trilithium hexahydroaluminate (Li3AlH6) in R-3 / PBE+D3(BJ) / electron effective mass 0.66 electron masses
Cs2SiCl2F4 in I4/mmm, +1% biaxial strain in the (110) plane / vdW-DF-C09 / electron effective mass 0.57 electron masses
ordered Hf0.25Zr0.75S2 in Pmm2 / PBE / electron effective mass 0.17 electron masses
AlGa3N4 in P-43m, on the lattice of Sc3AlN4 / WC / electron effective mass 0.11 electron masses
CuPS2 in Pnma / r²SCAN+rVV10 / electron effective mass 0.38 electron masses
Li7TaO6 in R3 / LAK (remark: doubtful) / electron effective mass 2.70 electron masses
yttrium oxytungstate (Y2WO6) in Cmce / r2SCAN (remark: doubtful) / electron effective mass 0.47 electron masses
InGaAlP3 in P3m1, +2% biaxial strain in the (0001) plane, other dimensions held / PBE / electron effective mass 0.12 electron masses
W4Se5Te3 in Cm, +1.6% biaxial strain in the (100) plane / PBE+D3(BJ) (remark: doubtful) / electron effective mass 0.50 electron masses
CuGaPCl in I2_12_12_1, -1% biaxial strain in the (001) plane / GLLB-SC (remark: doubtful) / electron effective mass 0.22 electron masses
GaAlO3 in R32, -3.6% biaxial strain in the (11-20) plane / PBEsol / electron effective mass 0.34 electron masses
Al2Ga2SiO8 in C2/m / PBEsol / electron effective mass 0.38 electron masses
Mg2Cd3Zn3O8 in P3m1 / LDA / electron effective mass 0.14 electron masses
InGaAl3P5 in Imm2 / PBE+D4 / electron effective mass 0.37 electron masses
BaAl2ZrO6 in P2_1/m, at 6 GPa / LDA / electron effective mass 0.64 electron masses
YLuO3 in R3c, +1.5% uniaxial strain along [11-20], other dimensions held / PBEsol / electron effective mass 0.43 electron masses
rock-salt barium monosulfide, +0.5% biaxial strain in the (001) plane / PBEsol (remark: doubtful) / electron effective mass 0.41 electron masses
Sc4AlInN6 in C2 / r2SCAN / electron effective mass 0.43 electron masses
ordered Hf0.5Zr0.5O2 in P-4m2 / rev-vdW-DF2 / electron effective mass 0.89 electron masses
ordered Hf0.5Ti0.5O2 in C2/m, +1.5% biaxial strain in the (001) plane / PBEsol / electron effective mass 2.29 electron masses
ordered MoS0.25Se1.75 in Pm, -1.5% biaxial strain in the (001) plane / GFN1-xTB (tight binding) (remark: doubtful: it relaxed to a cell whose proportions differ from the given one's by over 8%) / electron effective mass 1.03 electron masses
Na2Bi2Te3Se in Imm2 / PBE / electron effective mass 0.10 electron masses
chalcopyrite silver aluminum ditelluride, +0.8% biaxial strain in the (001) plane / rev-vdW-DF2 / electron effective mass 0.10 electron masses
Y6TaNbO14 in C2/m, -0.75% biaxial strain in the (010) plane / PBE (remark: doubtful) / electron effective mass 2.52 electron masses